Simulation summary

When CaMg2Au [Cmcm, orthorhombic] is calculated with r2SCAN meta-GGA, the density is 4.97 g/cm3, the decomposition energy ΔEd (compound minus competing phases) is -8 meV atom⁻¹, the cohesion energy is 2.76 eV/atom and the density of states at the Fermi level is 0.46 per eV per atom. When ZnCl2 [P3121, trigonal] is calculated with r2SCAN+rVV10, the density is 3.13 g/cm3, the decomposition energy ΔEd (compound minus competing phases) is 19 meV atom⁻¹ and the cohesion energy is 2.84 eV/atom. In the lab, ZnCl2 (phase not stated) shows a cohesive energy of 2.67 eV per atom. In the lab, ZnCl2 (α, I-42d) shows a density of 2.93 g/cm³. When α-TeO2 [P41212] is calculated with r2SCAN meta-GGA, the density is 5.86 g/cm3, the decomposition energy ΔEd (compound minus competing phases) is -63 meV atom⁻¹ and the cohesion energy is 3.71 eV/atom. As measured, it has a density of 6 g/cm³ (α (paratellurite), single crystal) and a cohesive energy of 3.57 eV per atom (heats of formation). When NaZr2N3 [P-3m1, trigonal] is calculated with r2SCAN meta-GGA, the density is 5.30 g/cm3, the decomposition energy ΔEd (compound minus competing phases) is -117 meV atom⁻¹ and the cohesion energy is 6.07 eV/atom.